DFT results

Task: estimate the G0W0@r²SCAN + r²SCAN relaxation energies result for interstitial P in GeSi3 (P-4m2) (an ordered alloy) (remark: a lower state may be missing; a charge may not be stable; not converged with the cell's size; not checked against measurements).
Answer: (0/+) thermodynamic transition level above the valence band edge 0.45 eV and (-/0) thermodynamic transition level above the valence band edge 0.63 eV

Task: estimate the ωB97M-V//ωB97X-D3(BJ) result for the gas-phase dissociation 2-C4F8⁺ → CF3CFCF⁺ (rearranged) + CF3 (parent molecule: (E)-octafluoro-2-butene) (remark: not checked against measurements).
Answer: ΔE_diss(0 K) 1.11 eV

Task: estimate the B3LYP-D4/C-PCM result for the aqueous reaction of NH3 with Si(NH2)2F–NHSiH3 (a molecular model of silicon nitride) to cleave the Si–N linkage (3 added explicit waters, c(etchant) = 1 mol/L, along the associative path) (remark: this method missed its lab check; probably overstates the barrier, as another protonated group would leave first; ωB97M-V's Si-N barriers are far below those from measured etch rates).
Answer: ΔG(lower → upper point) at T = 25 °C using the barrier-determining pair from ωB97M-V 97.2 kJ/mol

Q: What does DFT-r2SCAN give for Se on O's site in InGaZnO4 (P2/m) (Ga and Zn ordered in rows, charge 0, on the O site with 1 Ga at 1.94 Å and 3 In at 2.21 to 2.23 Å) (remark: such values missed their lab check, which had only other elements)?
A: The Ga 2p binding energy shift relative to defect-free bulk in the initial-state approximation (single atom 2.3 Å from the defect centre) is 0.33 eV and the initial-state In 3d core-level shift (CLS) in binding energy vs. pristine bulk, mean over 3 atoms 2.5 Å from the defect centre is 0.16 eV.

Q: What does DFT-PBEsol give for germanium (No. 227) ((111)[11-2] shear at a constant hydrostatic pressure of 8 GPa, other stress components relaxed, stress and strain relative to the hydrostatic state)?
A: The true shear stress at a shear strain of 1.4% is 0.60 GPa, the true shear stress at a shear strain of 3.5% is 1.44 GPa, the true shear stress at a shear strain of 7% is 2.58 GPa, the true shear stress at a shear strain of 10.5% is 3.38 GPa, the true shear stress at a shear strain of 14% is 3.81 GPa and the true shear stress at a shear strain of 17.5% is 4.08 GPa.

Q: What does DFT-r2SCAN give for a hydroxyl's H at interstitial H (charge +1) in amorphous In-Ga-Zn oxide (In:Ga:Zn = 1:1:2) (remark: such values missed their lab check, which had only other elements; a learned potential made the glass; some sites include a lasting rearrangement of the glass)?
A: The ²H nuclear quadrupole coupling constant C_Q (mean absolute value, 23 sites) is 0.245 MHz, the smallest ²H NMR quadrupolar coupling magnitude C_Q in a set of 23 sites is 0.155 MHz, the ²H C_Q magnitude (max. of 23 sites) is 0.307 MHz, the spread (1 s.d.) in the absolute value of the nuclear quadrupole coupling constant C_Q of ²H among 23 sites is 0.045 MHz, the magnitude of the ²H NQCC C_Q, 4-site average for O–H groups bound through O to 1 Ga and 1 Zn is 0.243 MHz and the magnitude of the ²H NQCC C_Q, 5-site average for O–H groups bound through O to 2 In and 1 Zn is 0.246 MHz.

Task: estimate the ωB97M-V//ωB97X-D3(BJ) result for gas-phase ligand exchange between TiCl4 and SiH(CH3)3 to form TiHCl3 and SiCl(CH3)3.
Answer: κ_Eck at 100 °C for the highest-lying TS 1, κ_Eck at 200 °C for the highest-lying TS 1, κ_Eck at 300 °C for the highest-lying TS 1 and κ_Eck at 400 °C for the highest-lying TS 1

Q: What does HSE06 on r²SCAN+rVV10 geometries give for Pca2₁ ZrO2 with 12.5% Gd on cation sites, compensated by vacancies on 3.12% of O sites (cell relaxed to zero stress, single Zr28Gd4O62 SQS, all units switched together via the tetragonal structure) (remark: not checked against measurements; a more distorted form of the stress-free polar phase is lower; the tetragonal structure is distorted; the reversed state isn't stable)?
A: The energy barrier to attain the tetragonal phase is 8.0 meV per formula unit.

Task: estimate the DLPNO-CCSD(T)/CBS//B3LYP-D4 plus ωB97M-V/SMD solvation result for the wet-etch reaction in which liquid water breaks the Si-Si bond of silicon modeled as a Si(OH)3-SiH2OH cluster (3 additional explicit water molecules, pure water, associative mechanism) (remark: this method missed its lab check).
Answer: Gibbs energy of activation at 25 °C taken as the largest increase from the reactants or any preceding minimum 122.1 kJ/mol and log₁₀(k_TST/s⁻¹) per bond (pure H₂O, 25 °C) -8.6

Q: What does transition-state theory on optB88-vdW//r²SCAN+rVV10 give for the reaction [C2H3O2]* + MoO2Cl2 → Cl* + [C2H3O2]MoO2Cl* at a full inhibitor layer of acetic acid (bound by AcOH + OH* → C2H3O2* + H2O; 3.9 per nm²) on a-Ta2O5 with a surface OH coverage of 4.7 per nm² (A = 1.27 nm², P = 10 Pa) (remark: not checked against measurements; a lower path may exist; from a constrained structure, not a true saddle; one patch of a glass that a learned potential made; the reference layer relaxed to a lower form; the slab has a lower form; the top may be a constrained point on the way into the layer; with estimated vibrations)?
A: The Arrhenius activation energy of the reaction from the adsorbed state at 400 °C is 0.72 eV, the log10(k/s⁻¹) from the adsorbed state at 400 °C is 8.2 and the log10 of the gross forward rate per site in s⁻¹ at 400 °C, not corrected for the reverse reaction is 3.0.

Task: estimate the ωB97M-V/C-PCM//B3LYP-D4 result for the aqueous cleavage of the Ti-O bond of Ti(OH)3-OTi(OH)3 (a cluster model of TiO2) by HF2⁻ (3 further explicit waters, etchant at 1 mol/L, a path on which the metal first binds the new group) (remark: this method missed its lab check; includes the metal's uptake of water; the metal may hold too few waters; forms with a further bridge, which can be much lower, were left out).
Answer: complexation free energy at 25 °C (reactant complex minus separated reactants) -3.0 kJ/mol, first transition-state free energy with respect to infinitely separated reactants (titanium–fluorine bond formation and hydrogen transfer, 25 °C) 10.6 kJ/mol, Gibbs energy change at 25 °C from the separated reactants to the first intermediate (bond uncleaved, metal bearing a new group other than water) -34.2 kJ/mol, ΔG‡(TS2) with respect to the separated reactants for Ti–F bond formation at 25 °C -12.8 kJ/mol, Gibbs free energy of the second intermediate (bond intact, new non-water ligand on the metal) relative to the separated reactants at 25 °C -48.3 kJ/mol and relative Gibbs energy of the third transition state (hydrogen transfer, 25 °C, separated reactants = 0) 0.7 kJ/mol

Q: What does HISS give for an Au dopant on a Si site (Au_{Si}) in 4H-silicon carbide (No. 186) (at a hexagonal (h) Si lattice site, total spin moment 2 μB in the +1 charge state and 3 μB in the 0 charge state) (remark: such values missed their lab check)?
A: The vertical emission energy for radiative electron capture at charge state +1 is 2.81 eV, the vertical absorption energy for exciting an electron from the defect at charge 0 to the conduction band is 3.33 eV, the vertical luminescence energy for valence-band hole capture, initial defect charge 0 is 0.35 eV and the Franck-Condon photoionization energy for hole release from charge +1 is 0.87 eV.

Q: What does DFT-r2SCAN give for nitrogen incorporated in place of oxygen in an amorphous In-Ga-O network (In-to-Ga ratio of 3 to 1) (q = 0, bond distances in Å: N-Ga 1.89, N-Ga 1.91, N-In 2.19) (remark: a learned potential made the glass)?
A: The Bader charge on that N atom is -1.19 e.

Q: What does r²SCAN+rVV10 give for MgCp2 adsorbed on Si(100)-(2×1), with one NH2 and one H on each dimer, and every NH2 on the same side of the row (intact molecule, surface coverage 0.85 nm^-2) (remark: partly dissociated, with a bond stretched by over 18%)?
A: The net atoms-in-molecules (Bader) charge on the adsorbate is 0.06 e and the ΔE_vac on adsorption is 1.00 eV.

Task: estimate the r²SCAN+rVV10//rev-vdW-DF2 result for the reaction CH3N* → CH3* + N* on Ni-terminated δ-Ni2Si(100) (axes b < a < c) (remark: not checked against measurements).
Answer: ΔE_rxn (species adsorbed separately) 0.19 eV

Q: What does r²SCAN+rVV10 give for polar orthorhombic HfO2 (space group Pca2_1) with 6.25% of the cations replaced by Al and 6.25% by Ta (stress-free, single Hf28Al2Ta2O64 special quasirandom structure, lowest-barrier path found without constraints for polarization reversal in 32 formula units) (remark: not checked against measurements)?
A: The ferroelectric switching barrier is 40.2 meV per formula unit.

Task: estimate the DFT-r2SCAN result for the Σ83 (735)[11-2] symmetric tilt grain boundary in bcc W (remark: this method missed its lab check).
Answer: GB energy 2.739 J/m^2 and interfacial excess volume per unit area 0.28 Å

Task: estimate the DFT-r2SCAN result for interstitial C in alpha-quartz SiO2 (P3221) (net spin 0 μB at charge 0 and 1 μB at charge -1) (remark: such values missed their lab check).
Answer: relaxation energy in charge state 0, from the equilibrium geometry of charge state -1 2.14 eV and relaxation energy in charge state -1, from the equilibrium geometry of charge state 0 1.62 eV

Task: estimate the LAK on r²SCAN geometries result for a Zn atom (bonded to 4 O; 3.19 Å from the defect) at an O vacancy holding one H (charge +1; as H on metal; the missing O was bonded to 1 In and 3 Zn; nearest metals Zn at 1.9 Å, Zn at 2.0 Å, In at 2.4 Å, Zn at 2.8 Å and Zn at 3.1 Å) in indium zinc oxide (amorphous, 1 In per 5 Zn) (remark: such values missed their lab check; a learned potential made the glass).
Answer: ⁶⁷Zn quadrupolar coupling constant C_Q 16.4 MHz

Q: What does RPBE//rev-vdW-DF2 give for the reaction Co(CH2CHCH2)(CO)3(g) + Si2H6(g) → CoSi2(s) + CH3CHCH2(g) + 3 CO(g) + 5/2 H2(g) (remark: this method missed its lab check, putting depositions too far uphill)?
A: The electronic energy change of the reaction, ΔE is 0.20 eV, the free energy change of the reaction at 200 °C, 1 bar of each gas is -2.68 eV, the free energy change of the reaction at 300 °C, 1 bar of each gas is -3.24 eV and the free energy change of the reaction at 400 °C, 1 bar of each gas is -3.79 eV.

Q: What does rev-vdW-DF2 with HSE06 band edges give for a Fe dopant on a Hf site (Fe_{Hf}) in ordered Hf0.5Zr0.5O2 (No. 65) (Δμ_i = 0 for all elements, relative to the elemental phases) (remark: not checked against measurements)?
A: The formation energy (E_F = E_g/2) is 7.09 eV and the favoured charge state with the Fermi energy at the middle of the band gap is -1 e.

Q: What does r²SCAN+rVV10 give for a bilayer of α-In2Se3 (fourfold side down) on α-In2Se3 (fourfold side up) midway between AcBbA BcCaB and AcBbA CaAbC stacking (site order: bottom to top, uppercase = anion) (remark: not checked against measurements; a layer's own planes slip at some shifts, so it may keep its form only by symmetry)?
A: The E − E(AcBbA BcCaB) is 19.93 meV per unit cell and the spacing of the atomic planes bounding the van der Waals gap is 3.273 Å.

Q: What does r²SCAN+rVV10 give for the reaction O-[C5H15N2Si]* + MoO2Cl2 → O-MoO2Cl* + [C5H15N2Si]Cl at a full inhibitor layer of tris(dimethylamino)(methyl)silane (bound by SiMe(NMe2)3 + H* → SiC5H15N2* + C2H7N; 1.8 per nm²), less one molecule per cell, on a-Al2O3 with a surface OH coverage of 7.2 per nm² (1.11 nm² of surface per supercell) (remark: not checked against measurements; an unconfirmed saddle; one patch of a glass that a learned potential made; the slab has a lower form)?
A: The saddle-point energy relative to the isolated reactants is -0.42 eV and the surface reaction barrier starting from the adsorbed state is 1.11 eV.

Q: What does DFT (LDA) give for rocksalt-structured GaN with substitutional Sc at a cation fraction of 8.33% (fully relaxed Ga44Sc4N48 supercell, one special quasi-random structure) (remark: the same calculation in r2SCAN+rVV10 missed its lab check)?
A: The ΔE relative to wurtzite is 717.2 meV per formula unit.